{"compound": "cubic As1 In1", "space_group": "F-43m", "system": "[100] compression with full transverse and shear relaxation", "method": "r²SCAN", "σ_true (compression positive) at compressive strain ε = 12% [GPa]": 4.30, "σ_true (compression positive) at compressive strain ε = 14% [GPa]": 4.69, "σ_true (compression positive) at compressive strain ε = 16% [GPa]": 5.03, "σ_true (compression positive) at compressive strain ε = 18% [GPa]": 5.31, "σ_true (compression positive) at compressive strain ε = 20% [GPa]": 5.53, "σ_true (compression positive) at compressive strain ε = 22% [GPa]": 5.67}